DFT results

Task: estimate the MACE-MPA-0 (machine-learned potential) result for SrMgS₂O₈ (space group R3̄, rhombohedral) (-1.5% biaxial strain in the (0001) plane) (remark: without LO-TO splitting).
Answer: ω_max(Γ) 1115 cm⁻¹